{"compound": "an O vacancy with added S near the interface of amorphous SiO2 on amorphous InGaZnO4 (model 2)", "system": "0.5 Å into the amorphous InGaZnO4 from interface 1", "method": "HSE06 hybrid DFT", "remark": "one site in one model; the glass itself may hold the carrier; includes a wider rearrangement of the stack; an unsure charge correction; this method missed its lab check", "transition level above valence band of amorphous InGaZnO4 (+3/+2) [eV]": 0.87}
{"compound": "gaseous Mo(OH)4⁻", "system": "quartet, anion of: tetrahydroxomolybdenum", "method": "ωB97X-D3(BJ)", "remark": "a ground state's spin is unsure", "Hirshfeld charge on the Mo atom [e]": 0.51, "least positive Hirshfeld charge on one hydroxo ligand [e]": -0.42, "most positive Hirshfeld charge on one hydroxo ligand [e]": -0.33, "Hirshfeld spin population on the Mo atom": 2.62, "lowest Hirshfeld spin population on one hydroxo ligand": 0.07, "highest Hirshfeld spin population on one hydroxo ligand": 0.12}
{"compound": "BPSG with an atomic ratio B:P:Si = 3:2:14 (modeled as Si28B6P4O75)", "system": "reaction B-O + HF → B-F + H-O of one molecule with one B-O bond, reactant complex at one typical site, bond length 1.35 Å, attacked B bound to 3 O, leaving O bound to 1 B and 1 Si with a bond angle of 142°", "method": "r2SCAN+rVV10", "remark": "the glass is a bond-switching model", "Bader charge of the attacked B [e]": 2.43, "Bader charge of the leaving O [e]": -1.62, "Bader charge of the molecule's F [e]": -0.78, "Bader charge of the transferred H [e]": 0.75}
{"compound": "4H-SiC", "space_group": "#186", "system": "Ba_C, site 2b, first shell 4 × Si at 1.88 Å on average, in the dopant's best-case growth limit, with Ba at -0.74 eV and C at -0.28 eV versus their elemental reference phases", "method": "r2SCAN with HSE06 band edges", "remark": "an unsure finite-size correction; not converged with the cell's size; not checked against measurements", "formation energy with Fermi level at valence band top (charge +5) [eV]": 7.33}
{"compound": "InGaZnO4 (amorphous, low density, 5.24 g/cm³)", "system": "Zn atom (bonded to 4 O at 1.95 to 2.03 Å), no defects, quench #5", "method": "LAK on r2SCAN geometries", "remark": "such values missed their lab check; a learned potential made the glass", "quadrupole coupling C_Q of ⁶⁷Zn [MHz]": -13.3}
{"compound": "clean Mo(110)", "system": "ordered monolayer of the amine C18H39N (R-NH2 → RNH2*, R = octadecyl), Γ = 3.58 molecules nm⁻², 1/cell", "method": "BEEF-vdW on rev-vdW-DF2 geometries", "remark": "not checked against measurements", "reaction energy per molecule (from the uncoated surface and the gas, negative if favourable) [eV]": -1.97, "work function of the uncoated surface [eV]": 4.79}
{"compound": "clean W(110)", "system": "reaction Hf(MeCp)2Me(OMe) → Hf(MeCp)2(OMe)* + Me* (Hf(MeCp)2Me(OMe) = methoxo(methyl)bis(methylcyclopentadienyl)hafnium) at a full inhibitor layer of trimethoxy(propyl)silane (bound by Si(nPr)(OMe)3 → SiC5H13O2* + CH2O* + ½ H2; 2.0 per nm²), less one molecule per cell,, surface cell area 1.48 nm², p = 10 Pa", "method": "transition-state theory on rev-vdW-DF2//r2SCAN+rVV10", "remark": "not checked against measurements; from a constrained structure, not a true saddle; other bonds change too; the product can fall back, so it assumes a further step that takes 1 s; the reference layer relaxed to a lower form; with estimated vibrations", "log10 of the net rate per site in s⁻¹, ignoring competing reactions (150 °C)": -4.1, "log10 of the net rate per site in s⁻¹, ignoring competing reactions (250 °C)": -4.8, "log10 of the net rate per site in s⁻¹, ignoring competing reactions (350 °C)": -6.8}
{"compound": "clean Ru(0001)", "system": "reaction Ni(CO)4 → Ni(CO)3* + CO* (dissociative adsorption), surface supercell of 1.01 nm²", "method": "RPBE//r2SCAN+rVV10", "remark": "r2SCAN+rVV10 missed its lab check on barriers; a higher saddle may lie on the way; a lower path may exist; other bonds change too", "activation barrier (from the start of the path) [eV]": 0.00, "transition-state energy (relative to the separated reactants) [eV]": -2.20, "reverse barrier [eV]": 0.01}
{"compound": "elementary step AlClI2* → AlClI* + I* on the Al-terminated (110) surface of γ-TiAl", "method": "harmonic transition-state theory on rev-vdW-DF2", "remark": "this method missed its lab check on barriers; no saddle was found on the path", "log10 of the forward rate constant in s⁻¹ (200 °C)": 12.7, "log10 of the forward rate constant in s⁻¹ (300 °C)": 12.9, "log10 of the forward rate constant in s⁻¹ (400 °C)": 13.0, "log10 of the backward rate constant in s⁻¹ (300 °C, per site at unit coverages)": 12.6, "log10 of the reaction probability per collision from the gas (300 °C)": 0.0}
{"compound": "gas-phase reaction Ge(SiCl3)Cl3 → GeCl3 + SiCl3", "method": "PBE0-D3(BJ)", "bond dissociation enthalpy at 298 K [kJ/mol]": 272.4, "reaction entropy at 298 K and 1 bar [J/(mol K)]": 188}
{"compound": "carbon dangling bond with three silicon back bonds near the interface between SiO2 and the polar surfaces of 4H-SiC", "system": "C-face (000-1) 4H-SiC under study at interface 2 with SiO2, defect depth 0.9 Å in the 4H-SiC", "method": "HISS", "remark": "one site in one model; the same calculation in HSE06 failed its lab check", "transition level above valence band of 4H-SiC (0/-1) [eV]": 2.27}
{"compound": "GaAs", "space_group": "F-43m", "system": "perfect screw dislocation, Burgers vector 1/2⟨110⟩, line along ⟨110⟩, core structure: shuffle set, in the middle of a six-membered ring, dipole array with cores 20 Å apart", "method": "dielectric-dependent r2SCAN hybrid on r2SCAN geometries", "remark": "not checked against measurements", "line energy (core and elastic parts) [eV/Å]": 0.869}
{"compound": "glassy CaMgSi2O6", "system": "reaction Si-O + H2O → Si-OH + H-O of one molecule with one Si-O bond, lowest obtained in a survey of bonds of the same type", "method": "rev-vdW-DF2 on r2SCAN+rVV10 geometries", "remark": "the same calculation in r2SCAN+rVV10 missed its lab check on reaction energies; a learned potential made the glass; the search is unsure in glasses with a metal", "reaction energy (from the free gas and the empty glass, negative if favourable) [eV]": -0.82}
{"compound": "gaseous SiH2(SiMe3)", "system": "name: dihydrido(trimethylsilyl)silicon", "method": "CCSD(T)//ωB97X-D3(BJ)", "remark": "not checked against measurements", "vertical ionization energy [eV]": 7.72, "vertical electron affinity [eV]": 0.98, "adiabatic electron affinity [eV]": 1.61, "anion vertical detachment energy [eV]": 2.24}
{"compound": "reaction TiCpCl3* + H* → TiCpCl2* + HCl* on Si-terminated C49-TiSi2(021) (axes a < c < b)", "method": "r2SCAN+rVV10//rev-vdW-DF2", "remark": "this method puts whole depositions too far uphill; the surface itself rearranges", "reaction energy (each species adsorbed separately) [eV]": 0.02}
{"compound": "defect of charge +2 consisting of holes self-trapped as a peroxide in an amorphous oxide of indium, gallium and zinc in the atomic ratio 1:1:2", "system": "average for sites at the top of the valence band, Fermi energy at the bottom of the conduction band, relative to the film without the defect", "method": "DD-PBE0", "remark": "a learned potential made the glass; not checked against measurements, and a related check on crystals missed", "formation energy (charge +2) [eV]": 4.56}
{"compound": "diamond-cubic Ge", "space_group": "#227", "system": "at 300 K within the relaxation time approximation", "method": "HSE06 (partly with r2SCAN force constants) + Boltzmann transport (3- and 4-phonon and isotope scattering)", "phonon mean free path (below which 10% of the heat is carried) [nm]": 30, "phonon mean free path (below which 50% of the heat is carried) [nm]": 390, "phonon mean free path (below which 90% of the heat is carried) [nm]": 10000}
{"compound": "aqueous-phase Si–N bond rupture by the OH⁻ ion at a corner SiF-NH linkage (silicon nitride modelled as a Si4(NH)6 cage with H on its other corners)", "system": "3 added explicit waters, c(etchant) = 1 mol/L, along the associative path", "method": "ωB97M-V/C-PCM//B3LYP-D4", "remark": "this method missed its lab check; the change with temperature is unreliable; ωB97M-V's Si-N barriers are far below those from measured etch rates", "log10 of the Eyring rate per bond in s⁻¹ (80 °C, 1 mol/L of etchant)": 3.6}
{"compound": "gaseous Rh(allyl)(CO)3", "system": "name: (allyl)tricarbonylrhodium", "method": "binary-encounter-Bethe (BEB) theory on Hartree-Fock orbitals with an ωB97M-V threshold", "remark": "not checked against measurements; Hartree-Fock's electronic state may differ from DFT's", "peak total electron-impact ionization cross section [Å²]": 19.8, "electron energy at the peak of the ionization cross section [eV]": 86}
{"compound": "rock-salt MgO", "system": "Cu_Mg", "method": "DD-RSH-CAM", "remark": "not converged with the cell's size; less sure for a partly filled d or f shell; the carriers may be the host's own; a charge may not be stable; the host's gap may be too wide; this method missed its lab check", "transition level above valence band (+2/+1) [eV]": 0.32, "transition level below conduction band (+2/+1) [eV]": 8.21}
{"compound": "atomic Sc overlayer on the Al-Sc co-terminated (111) face of Al3Sc", "system": "A = 1.16 nm²", "method": "optB88-vdW//rev-vdW-DF2", "remark": "not checked against measurements; lies above a mixture of thinner and denser layers in rev-vdW-DF2", "mean formation energy per adsorbate (6.9 per nm², against Sc(s)) [eV]": 0.14}
{"compound": "the Σ3 (11-1)/(-1-15)[1-10] asymmetric tilt grain boundary in bcc Nb", "method": "GGA-PBEsol", "remark": "the same calculation in r2SCAN missed its lab check", "grain boundary energy [J/m²]": 0.554}
{"compound": "BuNH2 adsorbed on bare Cu2O(111)", "system": "coverage 0.81 per nm², intact", "method": "RPBE-D3//r2SCAN+rVV10", "adsorption energy (negative if bound) [eV]": -2.15}
{"compound": "amorphous indium-zinc oxide (5:1 In:Zn)", "system": "Zn atom (bonded to 4 O; 2.50 Å from the defect) at interstitial H (charge +1; as a hydroxyl; nearest metals In at 2.4 Å, Zn at 2.5 Å, In at 2.6 Å, Zn at 2.9 Å and In at 3.2 Å)", "method": "LAK on r2SCAN geometries", "remark": "such values missed their lab check; a learned potential made the glass; the sign means little, as η is near 1", "quadrupole coupling C_Q of ⁶⁷Zn [MHz]": 17.7}
{"compound": "gas-phase dissociative electron attachment e⁻ + AlCpCl2 → AlCl2 + Cp⁻", "method": "r2SCAN-D4//ωB97X-D3(BJ)", "remark": "not checked against measurements", "thermochemical threshold energy at 0 K [eV]": 1.55}
{"compound": "ferroelectric o-phase (Pca21) Hf0.5Zr0.5O2 (001) layer between two grounded Ti-terminated TiN (111) contacts", "system": "8 cation planes thick, ordered alloy, rock-salt TiN strained to fit the film, abrupt single-domain model, polarization counted from cubic fluorite, with 1/6 O removed for each outermost cation at its top interface, polarized away from the top interface", "method": "r2SCAN+rVV10", "remark": "not checked against measurements; the film became distorted at an interface; the reference film became distorted at an interface; includes any change in the interface's reconstruction", "energy change from the stoichiometric interface (relative to O2 at 0 K, uncorrected) [eV per O removed]": 6.00}
{"compound": "WOI4* → WI4* + O* on the Si-terminated tetragonal WSi2(112) surface", "method": "harmonic transition-state theory on optB88-vdW//rev-vdW-DF2", "remark": "the same calculation in rev-vdW-DF2 missed its lab check on barriers; the surface itself rearranges; only an estimate, as no saddle converged", "log10 of the forward rate constant in s⁻¹ (200 °C)": 4.5, "log10 of the forward rate constant in s⁻¹ (300 °C)": 5.9, "log10 of the forward rate constant in s⁻¹ (400 °C)": 6.9, "log10 of the backward rate constant in s⁻¹ (300 °C, per site at unit coverages)": 4.1, "log10 of the reaction probability per collision from the gas (300 °C)": 0.0}
{"compound": "hexagonal GaN", "system": "V_N–Li_Ga center, lowest-energy structure taken separately for each charge", "method": "r2SCAN meta-GGA", "remark": "not checked against measurements", "relaxation volume (charge -1, Fermi level at the valence band top) [Å³]": -2.6, "relaxation volume (charge -1, Fermi level at the conduction band bottom) [Å³]": -8.4, "slope of the formation energy with tensile biaxial strain in the (001) plane (charge -1, Fermi level at the valence band top) [meV/%]": 109, "slope of the formation energy with tensile strain under uniaxial stress along [100] (charge -1, Fermi level at the valence band top) [meV/%]": 37}
{"compound": "one Pd atom on free-standing monolayer 1H-MoS2 with one Mo vacancy", "system": "where it lands, in a periodic sheet of 80 atoms", "method": "r2SCAN+rVV10", "highest filled level relative to the vacuum (on the atom's side) [eV]": -5.49, "lowest empty level relative to the vacuum (on the atom's side) [eV]": -4.96}
{"compound": "reaction TiNI* + H* → TiN* + HI* on N/Ti-terminated TiN(100)", "method": "optB88-vdW//rev-vdW-DF2", "remark": "this method puts whole depositions too far uphill", "reaction energy (each species adsorbed separately) [eV]": 2.30}
{"compound": "gas-phase reaction AsH2Cl → AsH + HCl", "method": "transition-state theory on PBE0-D3(BJ)", "remark": "not checked against measurements; the products need a change of spin", "log10 of the high-pressure rate constant in s⁻¹ (200 °C)": -10.8, "log10 of the high-pressure rate constant in s⁻¹ (300 °C)": -6.5, "log10 of the high-pressure rate constant in s⁻¹ (400 °C)": -3.4}
{"compound": "low quartz (SiO2)", "system": "O_i–Ge_Si center, charge 0, atom: Ge with 4 O at 1.73 to 1.77 Å, part of the defect", "method": "r2SCAN ΔSCF", "remark": "such values missed their lab check", "core-level Ge 2p binding-energy shift (relative to Ge on Si's site at charge 0) [eV]": -0.05, "initial-state part of the Ge 2p shift (relative to Ge on Si's site at charge 0) [eV]": 0.05, "final-state (screening) part of the Ge 2p shift (relative to Ge on Si's site at charge 0) [eV]": -0.10}